Task: estimate the r2SCAN meta-GGA result for B33 AlZr.
Answer: lowest principal resistivity ρ_min at 300 K (phonon scattering only) 18.27 μΩ cm, electrical resistivity anisotropy ratio (max/min) 2.56, Ziman resistivity ρe-ph at T = 77 K (r²SCAN) 4.76 μΩ cm, r2SCAN relative temperature coefficient of the electron-phonon resistivity, d(ln ρ)/dT, at 300 K 0.36 % per K, electron transport lifetime τtr at 300 K (Drude model, r2SCAN) 8.2 fs and plasma energy ħω_p (r2SCAN) 4.48 eV

Task: estimate the DFT (PBEsol) result for LiPd (R3̄m, No. 166).
Answer: lowest principal resistivity ρ_min at 300 K (phonon scattering only) 2.76 μΩ cm, electrical resistivity anisotropy ratio (max/min) 3.71, ρph(77 K) from Ziman's resistivity formula 0.56 μΩ cm, phonon-limited (1/ρ)(dρ/dT) at T = 300 K 0.37 % per K, Drude transport lifetime τtr at T = 300 K 33.6 fs and DFT-PBEsol intraband plasma frequency 6.31 eV

Q: What does DFT (PBEsol) give for Ge₂RaRh₂ (I4/mmm, No. 139)?
A: The lowest principal resistivity ρ_min at 300 K (phonon scattering only) is 12.19 μΩ cm, the electrical resistivity anisotropy ratio (max/min) is 2.57, the ρph(77 K) from Ziman's resistivity formula is 3.69 μΩ cm, the phonon-limited (1/ρ)(dρ/dT) at T = 300 K is 0.36 % per K, the Drude transport lifetime τtr at T = 300 K is 24.6 fs and the DFT-PBEsol intraband plasma frequency is 3.11 eV.

Q: What does DFT (PBEsol) give for Ag₃Ca₂Mg (R3̄m, No. 166)?
A: The lowest principal resistivity ρ_min at 300 K (phonon scattering only) is 9.11 μΩ cm, the electrical resistivity anisotropy ratio (max/min) is 1.17, the ρph(77 K) from Ziman's resistivity formula is 1.94 μΩ cm, the phonon-limited (1/ρ)(dρ/dT) at T = 300 K is 0.35 % per K, the Drude transport lifetime τtr at T = 300 K is 16.5 fs and the DFT-PBEsol intraband plasma frequency is 5.42 eV.

Task: estimate the DFT (PBEsol) result for ordered Ta₀.₅Nb₀.₅B₂ (P6/mmm, No. 191).
Answer: lowest principal resistivity ρ_min at 300 K (phonon scattering only) 9.14 μΩ cm, electrical resistivity anisotropy ratio (max/min) 1.02, ρph(77 K) from Ziman's resistivity formula 0.98 μΩ cm, phonon-limited (1/ρ)(dρ/dT) at T = 300 K 0.44 % per K, Drude transport lifetime τtr at T = 300 K 7.1 fs and DFT-PBEsol intraband plasma frequency 8.64 eV

Q: What does DFT (PBEsol) give for Ni₃S₂SbSn (R3̄m, No. 166)?
A: The lowest principal resistivity ρ_min at 300 K (phonon scattering only) is 15.13 μΩ cm, the electrical resistivity anisotropy ratio (max/min) is 2.16, the ρph(77 K) from Ziman's resistivity formula is 3.16 μΩ cm, the phonon-limited (1/ρ)(dρ/dT) at T = 300 K is 0.36 % per K, the Drude transport lifetime τtr at T = 300 K is 16.0 fs and the DFT-PBEsol intraband plasma frequency is 4.07 eV.

Q: What does r2SCAN meta-GGA give for LaNi₂Si₂ (I4/mmm, No. 139)?
A: The lowest principal resistivity ρ_min at 300 K (phonon scattering only) is 19.12 μΩ cm, the electrical resistivity anisotropy ratio (max/min) is 1.72, the Ziman resistivity ρe-ph at T = 77 K (r²SCAN) is 4.40 μΩ cm, the r2SCAN relative temperature coefficient of the electron-phonon resistivity, d(ln ρ)/dT, at 300 K is 0.363 % per K, the electron transport lifetime τtr at 300 K (Drude model, r2SCAN) is 8.6 fs and the plasma energy ħω_p (r2SCAN) is 4.64 eV.

Task: estimate the DFT (PBEsol) result for N₃ScTi₂ (P3̄m1, No. 164).
Answer: lowest principal resistivity ρ_min at 300 K (phonon scattering only) 19.05 μΩ cm, electrical resistivity anisotropy ratio (max/min) 1.44 and resistivity of a square wire of width 8 nm at 300 K 29.8 μΩ cm

Q: What does DFT (PBEsol) give for CaHMg (P4/nmm, No. 129)?
A: The lowest principal resistivity ρ_min at 300 K (phonon scattering only) is 15.82 μΩ cm, the electrical resistivity anisotropy ratio (max/min) is 2.18, the ρph(77 K) from Ziman's resistivity formula is 3.44 μΩ cm, the phonon-limited (1/ρ)(dρ/dT) at T = 300 K is 0.37 % per K, the Drude transport lifetime τtr at T = 300 K is 12.2 fs and the DFT-PBEsol intraband plasma frequency is 4.55 eV.

Q: What does r2SCAN meta-GGA give for Ir₃Li₂ReRu₂ (P6̄m2, No. 187)?
A: The lowest principal resistivity ρ_min at 300 K (phonon scattering only) is 11.58 μΩ cm, the electrical resistivity anisotropy ratio (max/min) is 18.51, the Ziman resistivity ρe-ph at T = 77 K (r²SCAN) is 2.52 μΩ cm, the r2SCAN relative temperature coefficient of the electron-phonon resistivity, d(ln ρ)/dT, at 300 K is 0.365 % per K, the electron transport lifetime τtr at 300 K (Drude model, r2SCAN) is 7.2 fs and the plasma energy ħω_p (r2SCAN) is 6.33 eV.

Q: What does r2SCAN meta-GGA give for Bi₂LiPt (P3̄m1, No. 164)?
A: The lowest principal resistivity ρ_min at 300 K (phonon scattering only) is 13.34 μΩ cm.

Task: estimate the DFT (PBEsol) result for Ba3Hg4Te (R-3m).
Answer: lowest principal resistivity ρ_min at 300 K (phonon scattering only) 80.81 μΩ cm, electrical resistivity anisotropy ratio (max/min) 3.88, ρph(77 K) from Ziman's resistivity formula 25.80 μΩ cm, phonon-limited (1/ρ)(dρ/dT) at T = 300 K 0.34 % per K, Drude transport lifetime τtr at T = 300 K 5.4 fs and DFT-PBEsol intraband plasma frequency 2.91 eV

Q: What does DFT (PBEsol) give for half-Heusler MgAuSn (F-43m)?
A: The lowest principal resistivity ρ_min at 300 K (phonon scattering only) is 7.33 μΩ cm, the electrical resistivity anisotropy ratio (max/min) is 1.00, the ρph(77 K) from Ziman's resistivity formula is 1.34 μΩ cm, the phonon-limited (1/ρ)(dρ/dT) at T = 300 K is 0.35 % per K, the Drude transport lifetime τtr at T = 300 K is 15.1 fs and the DFT-PBEsol intraband plasma frequency is 6.64 eV.

Q: What does DFT (PBEsol) give for CCdZr₃ (Pm3̄m, No. 221)?
A: The lowest principal resistivity ρ_min at 300 K (phonon scattering only) is 32.77 μΩ cm, the electrical resistivity anisotropy ratio (max/min) is 1.00, the ρph(77 K) from Ziman's resistivity formula is 5.30 μΩ cm, the phonon-limited (1/ρ)(dρ/dT) at T = 300 K is 0.37 % per K, the Drude transport lifetime τtr at T = 300 K is 11.0 fs and the DFT-PBEsol intraband plasma frequency is 3.69 eV.

Task: estimate the r2SCAN meta-GGA result for AgPdTh₄ (I422, No. 97).
Answer: lowest principal resistivity ρ_min at 300 K (phonon scattering only) 46.00 μΩ cm

Task: estimate the DFT (PBEsol) result for fluorite-type Al₂Pt (Fm3̄m, No. 225).
Answer: lowest principal resistivity ρ_min at 300 K (phonon scattering only) 6.76 μΩ cm, electrical resistivity anisotropy ratio (max/min) 1.00, ρph(77 K) from Ziman's resistivity formula 1.01 μΩ cm, phonon-limited (1/ρ)(dρ/dT) at T = 300 K 0.38 % per K, Drude transport lifetime τtr at T = 300 K 11.3 fs and DFT-PBEsol intraband plasma frequency 8.00 eV

Q: What does DFT (PBEsol) give for H₅HfLiMg (P3m1, No. 156)?
A: The lowest principal resistivity ρ_min at 300 K (phonon scattering only) is 13.30 μΩ cm, the electrical resistivity anisotropy ratio (max/min) is 92.18, the ρph(77 K) from Ziman's resistivity formula is 2.71 μΩ cm, the phonon-limited (1/ρ)(dρ/dT) at T = 300 K is 0.44 % per K, the Drude transport lifetime τtr at T = 300 K is 18.6 fs and the DFT-PBEsol intraband plasma frequency is 3.64 eV.

Task: estimate the DFT (PBEsol) result for Sc3AuBe3Si2 (P-62m).
Answer: lowest principal resistivity ρ_min at 300 K (phonon scattering only) 11.29 μΩ cm, electrical resistivity anisotropy ratio (max/min) 2.06, ρph(77 K) from Ziman's resistivity formula 1.52 μΩ cm, phonon-limited (1/ρ)(dρ/dT) at T = 300 K 0.43 % per K, Drude transport lifetime τtr at T = 300 K 36.7 fs and DFT-PBEsol intraband plasma frequency 2.78 eV

Task: estimate the DFT (PBEsol) result for H₂Li₂Pt (Immm, No. 71).
Answer: lowest principal resistivity ρ_min at 300 K (phonon scattering only) 3.41 μΩ cm, electrical resistivity anisotropy ratio (max/min) 22.82, ρph(77 K) from Ziman's resistivity formula 0.80 μΩ cm, phonon-limited (1/ρ)(dρ/dT) at T = 300 K 0.462 % per K, Drude transport lifetime τtr at T = 300 K 45.0 fs and DFT-PBEsol intraband plasma frequency 4.27 eV

Task: estimate the DFT (PBEsol) result for MoCoNi2 (I4/mmm).
Answer: lowest principal resistivity ρ_min at 300 K (phonon scattering only) 19.64 μΩ cm, electrical resistivity anisotropy ratio (max/min) 2.08, ρph(77 K) from Ziman's resistivity formula 2.65 μΩ cm, phonon-limited (1/ρ)(dρ/dT) at T = 300 K 0.38 % per K, Drude transport lifetime τtr at T = 300 K 10.9 fs and DFT-PBEsol intraband plasma frequency 4.35 eV

Q: What does DFT (PBEsol) give for CHf₂Te (P6₃/mmc, No. 194)?
A: The lowest principal resistivity ρ_min at 300 K (phonon scattering only) is 12.29 μΩ cm, the electrical resistivity anisotropy ratio (max/min) is 1.32 and the resistivity of a square wire of width 8 nm at 300 K is 37.8 μΩ cm.

Q: What does r2SCAN meta-GGA give for Ag₂As₂NaSr (P3̄m1, No. 164)?
A: The lowest principal resistivity ρ_min at 300 K (phonon scattering only) is 16.53 μΩ cm, the electrical resistivity anisotropy ratio (max/min) is 26.60, the Ziman resistivity ρe-ph at T = 77 K (r²SCAN) is 4.64 μΩ cm, the r2SCAN relative temperature coefficient of the electron-phonon resistivity, d(ln ρ)/dT, at 300 K is 0.351 % per K, the electron transport lifetime τtr at 300 K (Drude model, r2SCAN) is 16.0 fs and the plasma energy ħω_p (r2SCAN) is 3.55 eV.

Q: What does DFT (PBEsol) give for CNb₂ (P3̄m1, No. 164)?
A: The lowest principal resistivity ρ_min at 300 K (phonon scattering only) is 34.15 μΩ cm, the electrical resistivity anisotropy ratio (max/min) is 1.05 and the resistivity of a square wire of width 8 nm at 300 K is 62.0 μΩ cm.

Task: estimate the DFT (PBEsol) result for CoGe₃La (I4mm, No. 107).
Answer: lowest principal resistivity ρ_min at 300 K (phonon scattering only) 24.68 μΩ cm, electrical resistivity anisotropy ratio (max/min) 1.07 and resistivity of a square wire of width 8 nm at 300 K 42.1 μΩ cm